compound, space group, method, remark, energy relative to the composition-weighted average of TaZrS₄ and TaZrTe₄ in their P2/m forms [meV/atom]
TaZrTeS₃, Pm, r²SCAN+rVV10, doubtful: it includes the strain energy of another functional's geometry, 12.62